DFT results

formula	symmetry	method	reflectivity for light of wavelength 450 nm [%]	reflectivity for light of wavelength 550 nm [%]	reflectivity for light of wavelength 633 nm [%]	reflectivity for light of wavelength 650 nm [%]
Zr2CuZn16	R3m	r2SCAN meta-GGA	51	51	55	55
Zr3Au2Al7	R-3m	r2SCAN meta-GGA	56	56	57	56
CaCoPt2Si2	Cmmm	r2SCAN meta-GGA	47	51	57	58
Ca2YPd3 intermetallic	Cmmm	r2SCAN meta-GGA	42	62	71	72
Ca2AuZn3	Fmmm	r2SCAN meta-GGA	65	64	72	76
TaIr5Ga4 intermetallic	P4/mmm	r2SCAN meta-GGA	46	47	50	53
Ca2PdPt2	Immm	r2SCAN meta-GGA	45	42	48	48
SrPdAgGa2 intermetallic	I-4m2	r2SCAN meta-GGA	59	67	67	67
ZrRh2Ag	P4/mmm	r2SCAN meta-GGA	64	60	55	54
AgAu4 intermetallic	C2/m	r2SCAN meta-GGA	42	66	93	93
LaAu3In7 intermetallic	R-3c	r2SCAN meta-GGA	65	67	68	69
CaMgPtGa intermetallic	C2/m	r2SCAN meta-GGA	56	54	61	63